Simulation summary

When La3MgAg4 (P4/mmm) is calculated with r²SCAN, the states at the Fermi level is 0.91 per eV per atom. When Zr2Cu2Si2AsP (P4mm) is calculated with r²SCAN, the states at the Fermi level per eV per atom of its element (Zr 4d) is 0.27, the states at the Fermi level per eV per atom of its element (Cu 3d) is 0.038, the states at the Fermi level per eV per atom of its element (Si 3p) is 0.12, the states at the Fermi level per eV per atom of its element (As 4s) is 0.003, the states at the Fermi level per eV per atom of its element (As 4p) is 0.090 and the states at the Fermi level per eV per atom of its element (P 3p) is 0.097. We ran r²SCAN on Ca3Y (P4/nmm) and found that its magnetisation is 0.037 T and its spin polarisation at Fermi level is -23 %. We ran r²SCAN on Hf5Ti (P-62m) and found that its electrons per atom (filled shells, Hf 5d) is 3.1, its band centre from the Fermi level (filled shells, Hf 5d) is -1.78 eV, its electrons per atom (filled shells, Ti 3d) is 2.8 and its band centre from the Fermi level (filled shells, Ti 3d) is -1.34 eV. We ran r²SCAN on rhombohedral chromium(III) selenide and found that its elastic constant (C11) is 126 GPa, its elastic constant (C12) is 34.3 GPa, its elastic constant (C13) is 37.1 GPa, its elastic constant (C33) is 95.4 GPa, its elastic constant (C44) is 44.7 GPa and its elastic constant (C14) is -0.8 GPa. When rooseveltite (bismuth arsenate) is calculated with r²SCAN, the hole mass (at 11° from c) is 1.2 m_e, the hole mass (along b) is 4.0 m_e and the hole mass (at 11° from the normal to the bc plane) is 8.6 m_e. We ran r²SCAN on CeScSi-type GdTiGe and found that its quadrupole coupling size (Ti) is 4.02 MHz, its highest NQR line (Ti) is 0.855 MHz, its field gradient Vzz (Ge) is 0.41 ×10²¹ V/m², its field gradient's asymmetry (Ge) is 0.00, its quadrupole coupling size (Ge) is 1.94 MHz and its highest NQR line (Ge) is 0.324 MHz. We ran r²SCAN on La5Pb3P (P63/mcm) and found that its mean Bader charge (La) is 1.42 e, its mean Bader charge (Pb) is -1.79 e and its mean Bader charge (P) is -1.71 e. When Cs2LaNpSe4 (P-3m1) is calculated with r2SCAN+rVV10, the mean Bader basin volume (Cs) is 38.7 Å³, the mean Bader basin volume (La) is 22.3 Å³, the mean Bader basin volume (Np) is 23.1 Å³ and the mean Bader basin volume (Se) is 38.9 Å³. We ran r²SCAN on Mg14FeZn (P-6m2) and found that its computed band gap is 0.00 eV. When CsK2Sn2Cl7 (Imm2) is calculated with r2SCAN+rVV10, the hole mass (along a) is 0.29 m_e and the hole mass (along c) is 0.98 m_e. We ran r²SCAN on Sr2MgPd4Sn3 (P-4m2) and found that its quadrupole coupling size (Mg) is 4.97 MHz and its highest NQR line (Mg) is 1.49 MHz.